DFT results

r2SCAN+rVV10 predicts that (NH$_{4}$)$_{2}$B$_{4}$O$_{7}$ (Fdd2) has a net magnetization of 0.00 μB/atom. r²SCAN gives Rb2OsO4 (P-62m) a net magnetization of 0.00 μB/atom. GGA-PBE gives TbPdBi (F-43m) (remark: 4f moments left out) a net magnetization of 0.00 μB/atom. r²SCAN predicts that CaCoO(AsO$_{4}$) (P$\bar{1}$) has a net magnetization of 0.00 μB/atom. r²SCAN gives chlorine pentafluoride (Cmc2$_{1}$) a net magnetization of 0.00 μB/atom. r2SCAN+U gives sodium tetrafluoroferrate (P2$_{1}$2$_{1}$2) a net magnetization of 0.00 μB/atom. r²SCAN gives Os$_{3}$Al$_{5}$ (P4/mmm) a net magnetization of 0.00 μB/atom. r²SCAN predicts that CsCuTe (P6$_{3}$/mmc) has a net magnetization of 0.00 μB/atom. optB86b-vdW predicts that NbSeI (F$\bar{4}$3m) (remark: the magnetic order is undecided) has a net magnetization of 0.17 μB/atom. r2SCAN+rVV10 gives Cu$_{2}$GaAlS$_{4}$ (I$\bar{4}$) a net magnetization of 0.00 μB/atom. r²SCAN gives Cs$_{5}$BiO$_{5}$ (P1) a net magnetization of 0.00 μB/atom. r2SCAN+U predicts that MgV$_{3}$O$_{4}$ (R$\bar{3}$m) has a net magnetization of 0.00 μB/atom.